Relaxed structures from a DFT study of interstitial O near the interface of HfO2/SiO2 on Si(110)

They can include metastable forms and reference structures, such as a clean host or a free molecule. Learned potentials proposed many of the starting structures, and made any amorphous part.

A periodic cell (H4Hf34O131Si122), relaxed in r2SCAN:
291
Lattice="10.8885 0 0 0 11.549 0 -0.6497 0.8591 35.8661" pbc="T T T"
Si 2.396 5.826 0.172
Si 8.014 5.998 0.232
Si 6.697 7.968 0.245
Si 2.528 9.85 0.235
Si 6.756 3.956 0.326
Si 1.177 7.888 0.3
Si 7.897 10.024 0.344
Si 1.221 0.216 0.547
Si 6.491 0.366 0.52
Si 8.091 2.042 0.516
Si 2.583 2.12 0.463
Si 1.097 3.92 0.539
Si 3.922 5.952 2.078
Si 9.327 5.969 2.241
Si 5.298 7.899 2.173
Si 3.878 9.791 2.209
Si 5.355 4.062 2.26
Si 10.718 7.902 2.266
Si 9.32 9.838 2.269
Si 5.174 0.196 2.397
Si 10.753 0.16 2.438
Si 9.424 2.089 2.417
Si 3.931 2.173 2.367
Si 10.683 4.045 2.442
Si 2.585 5.979 4.11
Si 6.632 0.175 4.24
Si 6.655 4.065 4.219
Si 8.004 5.989 4.19
Si 1.181 7.883 4.197
Si 6.609 7.884 4.154
Si 2.56 9.787 4.188
Si 7.987 9.797 4.212
Si 1.24 0.179 4.291
Si 7.976 2.11 4.258
Si 2.538 2.152 4.258
Si 1.199 4.082 4.301
Si 5.272 0.193 6.149
Si 5.281 4.059 6.13
Si 3.907 5.974 6.092
Si 9.353 5.984 6.128
Si 5.274 7.886 6.093
Si 10.737 7.889 6.144
Si 3.927 9.807 6.122
Si 9.354 9.805 6.144
Si 10.718 0.188 6.154
Si 3.928 2.132 6.152
Si 9.362 2.124 6.177
Si 10.717 4.064 6.216
Si 1.221 0.191 8.028
Si 7.985 5.983 8.039
Si 6.604 7.888 8.028
Si 6.626 0.202 8.07
Si 2.57 2.129 8.073
Si 7.995 2.128 8.106
Si 1.204 4.048 8.139
Si 6.633 4.051 8.06
Si 2.575 5.962 8.069
Si 1.223 7.9 8.061
Si 2.58 9.82 8.066
Si 7.971 9.807 8.066
Si 9.408 5.997 9.909
Si 10.693 11.729 9.87
Si 3.889 2.139 10.026
Si 9.399 2.124 10.017
Si 5.307 4.029 10.009
Si 3.913 5.932 10.036
Si -0.143 7.919 9.972
Si 5.245 7.886 9.955
Si 3.907 9.828 10.036
Si 9.345 9.817 9.981
Si 5.266 11.754 9.99
Si -0.166 4.073 10.073
Si 6.851 4.023 11.816
Si 8.088 5.999 11.808
Si 6.699 7.878 11.784
Si 1.117 11.737 11.756
Si 2.362 2.173 11.855
Si 1.24 7.871 11.881
Si 6.666 11.773 11.872
Si 8.109 2.06 11.991
Si 2.543 5.944 11.995
Si 2.517 9.848 11.978
Si 8.03 9.825 11.95
Si 1.023 4.075 12.133
Si 5.366 4.099 13.54
Si 5.144 0.442 13.624
Si 3.821 2.345 13.608
Si 5.381 8.009 13.684
Si -0.129 11.72 13.712
Si 4.065 6.009 13.813
Si 9.281 6.006 13.817
Si -0.071 7.791 13.796
Si 4.094 9.925 13.757
Si 9.493 9.696 13.85
Si 9.224 1.905 14.126
Si 10.443 4 14.164
O 1.242 11.862 14.678
H 5.848 0.713 14.881
H 8.285 6.224 14.904
O 6.365 8.341 14.958
O 3.273 2.785 15.138
O 5.625 3.951 15.211
O 0.85 7.817 15.195
O 3.499 5.479 15.305
O 8.762 9.345 15.297
O 8.236 1.486 15.408
O 3.857 9.703 15.386
O 0.261 4.238 15.667
Si 4.098 4.032 15.857
Si 7.277 9.236 15.939
O 6.844 10.795 16.118
Si 1.257 11.547 16.253
O 0.43 10.164 16.404
Si 7.612 0.591 16.636
Si 0.925 8.632 16.582
Si 3.448 9.92 16.913
O 2.703 11.363 16.939
O 0.51 1.168 17.016
Si -0.12 4.514 17.204
O 2.417 8.691 17.215
O 4.046 3.922 17.447
O 9.412 5.4 17.358
O 7.191 8.494 17.356
O 6.53 1.421 17.538
O 8.792 11.66 17.644
O -0.056 8.023 17.684
O 10.424 3.182 18.049
O 1.074 5.268 18.002
O 4.537 9.935 18.112
Si 0.485 1.942 18.412
O 7.056 5.895 18.646
Si 8.646 5.768 18.713
O 1.946 2.325 19.021
Si 6.516 1.813 19.121
O 8.986 7.343 19.175
Hf 6.856 7.95 19.188
Si 10.486 8.013 19.242
O 7.313 3.178 19.348
Hf 3.661 3.724 19.366
Hf 9.13 11.148 19.501
O -0.101 1.024 19.649
Si 1.263 5.558 19.609
O 4.778 7.919 19.673
Si 4.233 9.497 19.668
O 5.011 2.066 19.768
O 2.848 5.591 19.851
O 7.724 9.635 19.885
O 7.27 0.626 19.982
O 0.597 6.998 19.997
O 10.391 9.458 19.968
O 9.005 4.997 20.094
O 2.74 9.829 20.137
O 0.589 4.376 20.479
O 5.032 4.792 20.515
Hf 7.006 4.561 20.736
O 5.239 10.135 20.759
O 6.707 6.733 21.018
Hf 1.625 1.479 21.085
O 3.008 2.972 21.157
Hf 4.497 6.653 21.429
O 9.05 11.307 21.54
Hf 6.922 10.781 21.614
O 3.191 12.048 21.812
Hf 10.106 4.664 21.925
Hf 4.595 2.125 22.017
O 3.096 7.981 22.01
O 0.739 11.216 21.998
O 6.403 3.07 22.068
O 9.56 7.461 22.091
Hf 10.012 9.445 22.225
Hf 2.509 10.013 22.155
O 8.087 5.038 22.539
O 7.812 9.228 22.599
O 5.669 12.017 22.639
O 9.455 2.877 22.683
O 1.028 2.179 22.839
O 3.403 5.59 22.804
Hf 7.74 7.147 22.802
O 0.96 8.798 22.946
O 0.526 5.555 22.992
O 5.612 7.429 23.117
Hf 10.155 0.89 23.234
Hf 1.791 6.991 23.444
O 3.751 2.92 23.745
Hf 7.592 2.915 23.753
O 3.803 10.025 23.78
O 8.246 0.981 23.897
O 9.816 10.492 23.896
O 5.967 4.713 24.452
Hf 4.002 4.872 24.562
O 6.316 10.128 24.632
Hf 5.005 11.678 24.596
O 8.321 6.772 24.745
Hf 4.896 8.498 24.66
O 6.045 1.902 24.78
Hf 1.928 2.31 24.762
O 3.335 7.144 24.827
O 0.198 1.157 25.015
O 3.162 0.772 25.272
O 2.083 4.292 25.309
O 0.702 6.815 25.339
Hf 8.314 10.531 25.397
O 7.951 3.537 25.65
Hf 7.145 5.466 26.01
O 5.858 7.097 26.028
O 9.815 9.234 26.03
Hf 9.808 7.342 26.078
O 8.874 12.023 26.484
Hf 6.419 2.372 26.736
O 3.875 5.47 26.679
O 4.56 9.272 26.661
O 5.342 11.835 26.658
Hf 1.741 5.724 26.842
O 1.613 2.032 26.887
O 7.422 9.767 27.033
Hf -0.101 12.066 27.044
O 4.382 2.585 27.188
O 8.595 6.145 27.31
Hf 3.283 0.783 27.416
O 6.206 4.32 27.394
O 1.723 10.841 27.386
Hf 4.497 7.373 27.533
O 0.145 4.628 27.55
O 2.48 7.609 27.654
O -0.057 7.32 27.906
Hf 5.836 10.208 27.963
Hf 1.045 9.037 28.196
Hf 4.388 4.217 28.432
O 10.321 10.434 28.448
O -0.426 1.739 28.489
O 6.793 1.769 28.548
O 2.444 4.568 28.489
Hf 1.05 3.025 28.686
Hf 9.785 5.627 28.939
O 5.545 8.486 28.969
O 4.325 11.432 29.019
O 4.845 6.08 29.09
O 2.635 1.808 29.262
O 7.93 11.301 29.538
O 8.273 4.606 29.726
Si 9.383 10.595 29.767
Si 7.279 1.191 29.958
O 0.196 4.294 30.128
O 1.366 8.926 30.094
O 8.967 9.132 30.219
O 4.656 3.3 30.312
Hf 4.095 1.131 30.593
O 8.356 2.169 30.637
O 9.882 6.772 30.559
Hf 5.436 7.218 30.726
O 6.023 0.933 30.931
O 3.701 8.556 30.876
O 10.254 11.407 30.856
Si 8.172 3.726 31.07
O 7.331 7.247 31.072
Si 8.829 7.831 31.145
Si 2.136 8.464 31.431
O 0.381 2.241 31.61
Si 0.044 3.836 31.69
Si 5.177 4.036 31.712
O 4.82 5.586 31.745
O 6.778 3.88 31.862
O 1.815 6.966 31.903
O 4.679 8.602 32.006
Si -0.304 0.833 32.087
O 9.39 4.067 32.11
O 3.232 11.736 32.087
O 1.107 4.584 32.657
O 9.096 8.336 32.664
O 1.966 9.443 32.674
O 4.415 3.073 32.804
O 9.229 1.091 32.923
O 0.782 11.686 33.044
Si 2.231 10.987 33.108
Si 1.286 6.119 33.177
O -0.183 6.573 33.642
Si 9.596 7.668 34.03
Si 4.345 3.037 34.434
Si 8.959 1.144 34.504
O 2.268 6.351 34.464
O 2.705 10.935 34.666
O 8.392 6.917 34.807
O 8.137 2.483 34.923
O 2.8 3.049 34.914
O 5.106 4.39 34.933
H 5.14 8.812 34.923
O 8.199 11.317 34.923
O 5.026 1.671 34.995
O -0.612 8.809 34.957
O -0.49 1.27 35.191
H -0.5 4.608 35.266

A periodic cell (H4Hf34O131Si122), relaxed in r2SCAN:
291
Lattice="10.8885 0 0 0 11.549 0 -0.6497 0.8591 35.8661" pbc="T T T"
Si 2.4 5.82 0.164
Si 8.038 6.008 0.277
Si 1.163 7.867 0.336
Si 6.719 7.975 0.265
Si 2.516 9.816 0.283
Si 6.785 3.977 0.395
Si 7.9 10.043 0.351
Si 6.502 0.398 0.525
Si 2.587 2.133 0.489
Si 8.121 2.054 0.532
Si 1.242 0.214 0.552
Si 1.093 3.924 0.551
Si 3.93 5.95 2.08
Si 5.31 7.896 2.185
Si 3.897 9.792 2.229
Si 5.367 4.067 2.308
Si 9.333 5.974 2.284
Si 10.713 7.904 2.297
Si 9.324 9.848 2.28
Si 5.186 0.205 2.403
Si 10.768 0.164 2.444
Si 9.441 2.094 2.436
Si 3.938 2.179 2.391
Si 10.693 4.054 2.462
Si 2.595 5.983 4.117
Si 8.008 5.991 4.222
Si 1.193 7.889 4.214
Si 6.617 7.887 4.168
Si 2.573 9.791 4.203
Si 7.994 9.803 4.223
Si 1.25 0.181 4.301
Si 6.639 0.18 4.251
Si 7.986 2.113 4.273
Si 2.546 2.155 4.279
Si 1.211 4.087 4.316
Si 6.664 4.067 4.258
Si 3.915 5.978 6.101
Si 9.364 5.988 6.149
Si 5.281 7.89 6.105
Si 3.937 9.811 6.136
Si 5.281 0.197 6.161
Si 10.727 0.19 6.162
Si 3.934 2.133 6.17
Si 9.371 2.126 6.189
Si 5.285 4.061 6.157
Si 10.726 4.066 6.229
Si 10.746 7.893 6.159
Si 9.362 9.808 6.154
Si 1.228 0.193 8.036
Si 6.612 7.89 8.037
Si 6.634 0.204 8.081
Si 2.576 2.13 8.087
Si 8.003 2.131 8.116
Si 1.213 4.051 8.15
Si 6.641 4.053 8.079
Si 2.582 5.965 8.075
Si 7.992 5.986 8.054
Si 1.231 7.904 8.073
Si 2.588 9.823 8.077
Si 7.978 9.809 8.075
Si 9.415 6 9.921
Si 10.697 11.731 9.874
Si 3.897 2.14 10.036
Si 9.407 2.126 10.024
Si 5.314 4.03 10.023
Si 3.92 5.934 10.041
Si -0.137 7.922 9.98
Si 5.251 7.888 9.961
Si 3.915 9.83 10.045
Si 9.351 9.819 9.989
Si 5.274 11.756 10
Si -0.16 4.076 10.079
Si 6.86 4.025 11.825
Si 8.094 6.001 11.817
Si 6.705 7.88 11.788
Si 1.122 11.737 11.758
Si 2.365 2.174 11.858
Si 1.247 7.873 11.886
Si 6.674 11.775 11.881
Si 8.118 2.062 11.995
Si 2.547 5.946 11.995
Si 8.036 9.826 11.956
Si 2.522 9.85 11.982
Si 1.029 4.077 12.136
Si 5.37 4.102 13.542
Si 5.149 0.447 13.629
Si 3.824 2.348 13.607
Si 5.383 8.01 13.683
Si -0.124 11.716 13.713
Si 4.068 6.012 13.81
Si 9.288 6.005 13.824
Si -0.064 7.789 13.799
Si 4.1 9.929 13.758
Si 9.499 9.692 13.854
Si 9.232 1.904 14.126
Si 10.451 3.999 14.165
O 1.25 11.853 14.676
H 5.839 0.725 14.891
H 8.294 6.223 14.913
O 6.368 8.333 14.958
O 3.273 2.788 15.136
O 5.625 3.955 15.213
O 0.859 7.814 15.196
O 3.499 5.483 15.301
O 8.767 9.337 15.299
O 8.238 1.485 15.403
O 3.86 9.709 15.386
O 0.274 4.238 15.665
Si 4.096 4.037 15.852
Si 7.28 9.23 15.936
O 6.845 10.789 16.104
Si 1.258 11.543 16.251
O 0.432 10.16 16.405
Si 7.609 0.587 16.625
Si 0.931 8.629 16.583
Si 3.45 9.922 16.913
O 2.701 11.363 16.945
O 0.5 1.166 17.003
Si -0.116 4.514 17.2
O 2.423 8.69 17.214
O 9.419 5.403 17.349
O 4.04 3.928 17.441
O 7.192 8.492 17.353
O 6.522 1.413 17.523
O 8.786 11.655 17.636
O -0.05 8.017 17.683
O 10.417 3.182 18.04
O 1.077 5.264 18.004
O 4.543 9.937 18.109
Si 0.474 1.937 18.399
O 7.055 5.887 18.63
Si 8.646 5.764 18.701
O 1.935 2.319 19.006
Si 6.508 1.805 19.106
O 8.983 7.338 19.167
Hf 6.852 7.94 19.182
Si 10.482 8.01 19.238
O 7.308 3.168 19.333
Hf 3.647 3.723 19.354
Hf 9.119 11.141 19.493
O -0.112 1.019 19.636
Si 1.259 5.559 19.611
O 5 2.063 19.748
O 4.771 7.907 19.657
Si 4.229 9.486 19.658
O 2.845 5.596 19.853
O 7.714 9.628 19.88
O 7.254 0.615 19.969
O 0.591 6.997 19.998
O 10.382 9.453 19.964
O 9.002 4.991 20.081
O 2.731 9.809 20.117
O 0.586 4.376 20.478
O 5.025 4.781 20.498
Hf 7.002 4.555 20.717
O 5.229 10.116 20.759
O 6.705 6.722 21.003
Hf 1.612 1.472 21.067
O 2.993 2.968 21.141
Hf 4.485 6.641 21.407
O 9.036 11.3 21.53
Hf 6.914 10.768 21.608
O 3.179 12.039 21.78
Hf 10.1 4.671 21.919
Hf 4.59 2.117 21.98
O 6.394 3.065 22.048
O 3.086 7.971 22.007
O 0.725 11.207 21.981
O 9.55 7.442 22.08
Hf 2.489 10.005 22.129
Hf 9.996 9.434 22.222
O 8.076 5.028 22.526
O 7.804 9.21 22.59
O 5.658 12.019 22.613
O 9.45 2.881 22.669
O 1.015 2.17 22.821
O 3.398 5.582 22.793
Hf 7.735 7.129 22.802
O 0.947 8.789 22.938
O 0.523 5.553 22.992
O 5.606 7.41 23.088
Hf 10.137 0.885 23.218
Hf 1.783 6.988 23.446
O 3.75 2.9 23.721
Hf 7.584 2.923 23.734
O 3.786 10.031 23.742
O 8.232 0.986 23.88
O 9.795 10.495 23.882
O 5.974 4.7 24.433
Hf 4.008 4.839 24.529
Hf 4.879 8.504 24.603
O 6.293 10.135 24.596
Hf 4.979 11.687 24.561
Hf 1.905 2.299 24.736
O 8.334 6.746 24.744
O 6.041 1.899 24.763
O 3.33 7.139 24.827
O 0.182 1.147 24.999
O 3.133 0.767 25.242
O 2.071 4.283 25.268
O 0.681 6.814 25.352
Hf 8.283 10.538 25.392
O 7.953 3.533 25.635
Hf 7.146 5.461 26.001
O 5.861 7.097 25.984
O 9.742 9.229 25.995
Hf 9.795 7.347 26.108
O 8.866 12.026 26.477
O 3.879 5.431 26.641
O 4.514 9.261 26.581
O 5.303 11.833 26.616
Hf 6.429 2.363 26.714
Hf 1.74 5.687 26.799
O 1.59 2.045 26.866
O 7.373 9.796 27.032
Hf -0.109 12.062 27.034
O 4.386 2.582 27.164
O 8.576 6.144 27.324
Hf 3.256 0.789 27.39
O 6.212 4.299 27.382
Hf 4.455 7.357 27.44
O 1.72 10.84 27.374
O 0.135 4.656 27.555
O 2.444 7.566 27.595
Hf 5.744 10.218 27.902
O -0.117 7.393 27.968
Hf 1.096 9.034 28.25
Hf 4.388 4.195 28.409
O 10.35 10.428 28.442
O -0.427 1.739 28.483
O 6.792 1.721 28.516
O 2.449 4.57 28.469
Hf 1.03 3.044 28.678
O 5.353 8.524 28.925
Hf 9.766 5.657 28.965
O 4.892 6.08 29.011
O 4.278 11.417 28.965
O 2.642 1.846 29.224
O 7.962 11.286 29.552
O 8.264 4.583 29.695
Si 9.419 10.604 29.764
Si 7.284 1.166 29.935
O 0.197 4.313 30.138
O 1.629 8.9 30.089
O 4.665 3.311 30.32
O 9.075 9.142 30.256
Hf 4.096 1.182 30.554
O 8.335 2.159 30.628
O 9.715 6.736 30.626
Hf 5.324 7.253 30.618
O 10.296 11.431 30.831
O 6.012 0.911 30.889
Si 8.168 3.719 31.05
O 7.186 7.505 31.09
Si 8.747 7.884 31.191
O 3.9 8.386 31.354
Si 2.305 8.346 31.468
O 0.383 2.237 31.606
Si 0.039 3.827 31.698
Si 5.189 4.091 31.707
O 4.822 5.635 31.674
O 6.785 3.916 31.846
O 1.796 6.854 31.828
O 3.225 11.262 32
Si -0.292 0.833 32.081
O 9.379 4.048 32.097
O 3.318 1.164 32.413
O 1.073 4.549 32.707
O 9.025 8.35 32.72
O 1.811 9.253 32.72
O 9.246 1.084 32.926
O 4.438 3.266 32.874
O 0.785 11.641 33.023
Si 1.272 6.104 33.159
Si 2.11 10.768 33.157
O -0.189 6.592 33.62
Si 9.594 7.67 34.051
O 2.254 6.368 34.447
Si 8.982 1.146 34.51
Si 4.352 3.116 34.478
O 2.661 10.802 34.676
O 8.179 2.492 34.944
O 8.423 6.895 34.86
H 5.164 8.801 34.941
O 8.209 11.328 34.932
O 5.041 1.738 35.012
O 2.808 3.103 34.954
O 5.098 4.457 35.031
O -0.61 8.81 34.98
O -0.455 1.247 35.18
H -0.505 4.609 35.28

A periodic cell (H4Hf34O131Si122), relaxed in r2SCAN:
291
Lattice="10.8885 0 0 0 11.549 0 -0.6497 0.8591 35.8661" pbc="T T T"
Si 2.359 5.848 0.185
Si 7.975 6.01 0.239
Si 6.705 3.973 0.335
Si 1.119 7.891 0.348
Si 6.656 7.981 0.259
Si 2.434 9.868 0.324
Si 7.851 10.037 0.37
Si 6.442 0.374 0.547
Si 2.548 2.134 0.451
Si 8.031 2.061 0.545
Si 1.062 3.935 0.535
Si 1.146 0.257 0.565
Si 3.877 5.966 2.093
Si 5.253 7.912 2.185
Si 3.833 9.806 2.249
Si 5.308 4.079 2.27
Si 9.279 5.973 2.255
Si 10.66 7.908 2.299
Si 9.275 9.851 2.29
Si 5.126 0.211 2.42
Si 9.376 2.111 2.435
Si 3.885 2.188 2.367
Si 10.649 4.057 2.444
Si 10.696 0.183 2.46
Si 2.544 5.991 4.124
Si 6.608 4.077 4.23
Si 7.96 5.996 4.203
Si 1.139 7.892 4.218
Si 6.569 7.895 4.164
Si 2.514 9.797 4.217
Si 7.944 9.811 4.229
Si 1.198 0.194 4.302
Si 6.592 0.19 4.257
Si 7.932 2.127 4.276
Si 2.497 2.165 4.263
Si 1.159 4.094 4.308
Si 5.24 4.069 6.141
Si 3.869 5.985 6.104
Si 9.315 5.993 6.138
Si 5.237 7.895 6.103
Si 3.891 9.817 6.14
Si 5.234 0.204 6.164
Si 10.681 0.2 6.165
Si 3.889 2.142 6.157
Si 9.325 2.135 6.188
Si 10.681 4.074 6.225
Si 10.697 7.898 6.16
Si 9.317 9.816 6.156
Si 1.189 0.2 8.035
Si 7.95 5.99 8.048
Si 6.572 7.896 8.034
Si 6.592 0.211 8.082
Si 2.536 2.137 8.081
Si 7.962 2.137 8.116
Si 1.172 4.056 8.145
Si 6.599 4.058 8.065
Si 2.541 5.971 8.079
Si 1.19 7.909 8.071
Si 2.547 9.828 8.08
Si 7.936 9.816 8.077
Si 9.379 6.002 9.914
Si 10.661 11.736 9.875
Si 3.861 2.146 10.031
Si 9.37 2.131 10.022
Si 5.279 4.035 10.014
Si 3.886 5.938 10.042
Si -0.175 7.925 9.977
Si 5.217 7.892 9.961
Si 3.88 9.834 10.044
Si 9.315 9.824 9.988
Si 5.238 11.761 10.003
Si 10.693 4.08 10.077
Si 6.828 4.028 11.817
Si 8.066 6.003 11.816
Si 6.678 7.882 11.786
Si 1.092 11.741 11.755
Si 2.337 2.178 11.858
Si 1.216 7.874 11.877
Si 6.641 11.779 11.884
Si 8.085 2.066 11.995
Si 2.519 5.949 11.999
Si 8.005 9.831 11.957
Si 2.489 9.851 11.979
Si 1 4.08 12.133
Si 5.343 4.103 13.538
Si 5.118 0.445 13.634
Si 3.797 2.348 13.61
Si 5.36 8.012 13.682
Si -0.145 11.724 13.713
Si 4.043 6.014 13.816
Si 9.264 6.009 13.824
Si -0.088 7.795 13.791
Si 9.478 9.699 13.849
Si 4.071 9.925 13.752
Si 9.21 1.91 14.123
Si 10.43 4.003 14.163
O 1.232 11.867 14.672
H 5.808 0.706 14.9
H 8.27 6.229 14.913
O 6.348 8.345 14.953
O 3.253 2.79 15.141
O 5.608 3.953 15.206
O 0.846 7.825 15.181
O 3.484 5.483 15.31
O 8.753 9.337 15.296
O 8.221 1.486 15.401
O 3.836 9.691 15.379
O 0.266 4.236 15.657
Si 4.084 4.036 15.857
Si 7.267 9.23 15.935
O 6.839 10.79 16.115
Si 1.256 11.551 16.246
O 0.426 10.169 16.397
Si 7.609 0.586 16.629
Si 0.918 8.636 16.57
Si 3.439 9.914 16.908
O 2.702 11.361 16.932
O 0.516 1.174 17.013
Si -0.104 4.517 17.196
O 2.404 8.69 17.214
O 9.429 5.403 17.349
O 7.185 8.481 17.347
O 4.045 3.921 17.446
O 6.526 1.413 17.531
O 8.796 11.662 17.631
O -0.069 8.023 17.663
O 10.443 3.19 18.05
O 1.094 5.274 17.986
O 4.536 9.924 18.098
Si 0.499 1.945 18.409
O 7.071 5.888 18.635
Si 8.661 5.765 18.703
O 1.96 2.322 19.018
Si 6.528 1.808 19.112
O 8.997 7.338 19.172
Hf 6.87 7.942 19.184
Si 10.495 8.014 19.226
O 7.324 3.175 19.327
Hf 3.673 3.72 19.366
Hf 9.147 11.151 19.488
O -0.086 1.024 19.644
Si 1.286 5.569 19.592
O 4.79 7.905 19.661
Si 4.244 9.482 19.654
O 5.024 2.061 19.762
O 2.87 5.595 19.841
O 7.742 9.636 19.858
O 7.286 0.625 19.972
O 0.621 7.01 19.973
O 10.405 9.457 19.954
O 9.022 4.992 20.082
O 2.753 9.811 20.131
O 0.612 4.393 20.468
O 5.049 4.784 20.509
Hf 7.026 4.555 20.719
O 5.259 10.12 20.736
O 6.731 6.722 21.008
Hf 1.647 1.466 21.079
O 3.027 2.963 21.155
Hf 4.518 6.643 21.418
O 9.066 11.299 21.529
Hf 6.944 10.762 21.592
O 3.214 12.035 21.794
Hf 10.134 4.681 21.914
Hf 4.623 2.111 22.002
O 6.429 3.059 22.043
O 3.121 7.973 22.015
O 0.758 11.2 21.985
O 9.587 7.432 22.07
Hf 2.528 10.002 22.146
Hf 10.031 9.428 22.206
O 8.108 5.024 22.535
O 7.836 9.201 22.56
O 5.698 12.002 22.616
O 9.498 2.879 22.652
O 1.059 2.158 22.838
O 3.427 5.584 22.8
Hf 7.771 7.133 22.8
O 0.978 8.786 22.942
O 0.56 5.551 22.993
O 5.641 7.416 23.095
Hf 10.181 0.879 23.228
Hf 1.818 6.986 23.453
O 3.779 2.908 23.732
Hf 7.634 2.928 23.716
O 3.837 10.028 23.758
O 8.29 1.002 23.903
O 9.817 10.475 23.872
O 6.002 4.718 24.431
Hf 4.038 4.851 24.544
Hf 4.923 8.498 24.62
O 6.357 10.117 24.609
Hf 5.053 11.674 24.581
O 6.074 1.909 24.731
Hf 1.962 2.285 24.753
O 8.378 6.797 24.75
O 3.37 7.14 24.828
O 0.246 1.113 25.006
O 3.212 0.763 25.269
O 2.106 4.268 25.293
O 0.723 6.798 25.359
Hf 8.357 10.505 25.408
O 7.993 3.551 25.614
Hf 7.196 5.479 25.989
O 5.895 7.093 25.995
O 9.877 9.255 26.029
Hf 9.854 7.364 26.123
O 8.936 11.983 26.49
O 4.578 9.26 26.613
O 5.418 11.83 26.637
Hf 6.465 2.396 26.679
O 3.903 5.434 26.656
Hf 1.768 5.676 26.829
O 1.651 2.016 26.881
O 7.454 9.697 27.023
Hf -0.038 12.021 27.039
O 4.431 2.57 27.171
O 6.232 4.333 27.35
O 8.633 6.139 27.322
Hf 3.324 0.78 27.416
O 1.8 10.816 27.389
Hf 4.508 7.349 27.469
O 0.176 4.625 27.581
O 2.502 7.557 27.611
Hf 5.852 10.181 27.914
O -0.039 7.356 27.969
Hf 1.164 9.025 28.26
Hf 4.429 4.18 28.414
O -0.366 1.694 28.487
O 6.963 1.862 28.462
O 2.489 4.542 28.489
O -0.461 10.402 28.485
Hf 1.09 2.999 28.699
Hf 9.81 5.639 28.968
O 4.92 6.057 29.034
O 5.439 8.496 28.952
O 4.411 11.439 28.988
O 2.675 1.781 29.256
O 8.026 11.34 29.436
O 8.269 4.652 29.75
Si 9.44 10.606 29.759
Si 7.423 1.246 29.858
O 1.738 8.954 30.089
O 0.212 4.245 30.158
O 8.99 9.168 30.243
O 4.711 3.283 30.297
Hf 4.225 1.102 30.584
O 8.484 2.209 30.588
O 9.809 6.785 30.59
Hf 5.385 7.177 30.65
O 6.166 1.003 30.815
O 10.254 11.446 30.867
Si 8.211 3.741 31.076
O 7.251 7.404 31.118
Si 8.787 7.878 31.174
O 3.988 8.329 31.369
Si 2.401 8.437 31.489
Si 0.062 3.829 31.738
Si 5.218 4.003 31.709
O 4.859 5.552 31.721
O 0.379 2.227 31.755
O 6.814 3.829 31.874
O 1.777 7.001 31.904
Si -0.396 0.841 32.138
O 9.406 4.095 32.136
O 4.222 11.388 32.157
O 2.847 11.995 32.203
O 1.113 4.614 32.685
O 9.075 8.369 32.693
O 2.011 9.459 32.674
O 4.433 3.057 32.801
O 9.119 1.121 32.934
Si 1.267 6.163 33.179
Si 2.032 10.952 33.225
O 0.565 11.576 33.152
O -0.209 6.589 33.661
Si 9.57 7.683 34.049
Si 4.317 3.035 34.431
Si 8.883 1.175 34.523
O 2.242 6.408 34.477
O 2.593 10.94 34.738
O 8.362 6.93 34.823
O 8.057 2.507 34.943
O 2.766 3.05 34.901
O 5.065 4.395 34.937
H 5.101 8.835 34.935
O 4.983 1.674 35.02
O 10.242 8.821 34.987
O 8.153 11.336 34.953
O -0.561 1.327 35.206
H -0.542 4.625 35.269
